Computed values

With PBE+D3(BJ), we obtain for the rock salt CdO (001) surface (11.9 Å thick layer) a work function φ of 5.0 eV.
Calculations on a neutral Al vacancy in Sc3AlN4 (Cmmm) (32-atom cell) with r2SCAN meta-GGA yield a largest on-site spin moment of 0.172 Bohr magnetons.
With PBEsol+D3(BJ), we obtain for α-AgF2 (Pbca, #61) (remark: doubtful: it includes the strain energy of another functional's geometry) a formation energy from the elements of -1.0 eV/atom. When it is measured, the formation enthalpy is -365.44 kJ/mol.
Calculations on HfNi2Sb (P63/mmc, #194) with DFT (PBEsol) yield a density of states within about 0.2 eV of the Fermi energy of 0.692 states/eV per atom.